bare Ru(0001) versus 4H-SiC(0001), with one OH on each top Si atom, initial uptake of bis(ethylcyclopentadienyl)ruthenium with no inhibitor, precursor pressure at the surface 10 Pa by transition-state theory on r²SCAN+rVV10 (no better than guessing on published processes) (remark: this method missed its lab check on sticking probabilities; first steps on ideal surfaces, not a film's selectivity; this approach missed its lab check on selectivity; uptake on Ru(0001) may be too high; uptake on hydroxylated SiC may be too high) -> log10 of the uptake rate on Ru(0001) over that on hydroxylated SiC (150 °C) 31.0, log10 of the uptake rate on Ru(0001) over that on hydroxylated SiC (250 °C) 26.3, log10 of the uptake rate on Ru(0001) over that on hydroxylated SiC (350 °C) 23.0